Simulation summary

With GGA-PBE, we obtain for orthorhombic SiGe (Pmma) a lattice parameter along the a axis of 3.958 Å, a b of 3.964 Å, a unit-cell edge length c of 5.594 Å, a crystallographic density D_x of 3.811 g/cm3 and a mean distance to the closest neighbouring atom of 2.405 Å. With SevenNet-l3i5 (machine-learned potential), we obtain for trigonal Mg3Cd3S5Se (P3m1) (+2.25% shear strain between [1-100] and [11-20]) a total energy per atom referenced to zero strain of 0.636 meV/atom and a tangential stress of 0.359 GPa. With PET-OMAD-S (machine-learned potential), we obtain for cubic Li2HgSn (F-43m) a single-crystal elastic constant C11 of 41.84 GPa, a single-crystal elastic constant C12 of 41.82 GPa and a single-crystal elastic constant C44 of 31.83 GPa. With r²SCAN, we obtain for NaCd (Pmmn) (+2.4% uniaxial strain along [100], other dimensions held) a calculated electronic band gap of 0.00 eV.